Crystal & Symmetry & Case & Theory & Remark & Result \\
\hline
Co1 F6 Y1 & C2, No. 5 & - & r2SCAN+U & - & phonon cut-off frequency ν$_{max}$ 619 cm-1; highest LO phonon frequency at Γ 619 cm-1 \\
ZrRhP & Pnma & holes & HSE06 with spin–orbit coupling & - & S (900 K, doping 1e+18 cm⁻³) -16 μV K⁻¹; S (900 K, doping 1e+19 cm⁻³) -14 μV K⁻¹; S (900 K, doping 1e+20 cm⁻³) 2 μV K⁻¹; S (900 K, doping 1e+21 cm⁻³) 78 μV K⁻¹ \\
Ag2 Hg1 S3 Si1 Te1 & Cm, No. 8 & - & r2SCAN and r2SCAN+rVV10 & - & maximum polar-mode LO frequency ω$_{LO}$ 532 cm-1 \\
B2 F2 O3 Pb1 & P31m, No. 157 & - & r²SCAN & without LO-TO splitting & highest-frequency Γ mode without LO–TO splitting 1007 cm-1 \\